Compound  Space group  Method  Lowest optical phonon frequency at Γ (imaginary shown as negative) [cm⁻¹]
Ta5TiC6  C2/m  PET-MAD-S 1.6 (machine-learned potential)  85.77